At the r²SCAN level, an O atom (bonded to 3 In and 1 Ga; 3.29 Å from the defect) at interstitial H (charge +1; as a hydroxyl; nearest metals Zn at 2.4 Å, Zn at 2.5 Å, In at 2.7 Å, Ga at 2.7 Å and Zn at 2.8 Å) in amorphous InGaZnO₄ generated with a cooling rate of 3 K/ps (remark: not checked against measurements; a learned potential made the glass; includes a lasting rearrangement of the glass; without the cell's charged background, about 0.2 eV higher per unit of positive charge; with the core hole its sign may differ) shows an initial-state O 1s core-level binding energy shift relative to the O average in the defect-free film of 0.03 eV and an O 1s BE shift (initial state only, same atom, defective minus pristine) of -0.04 eV.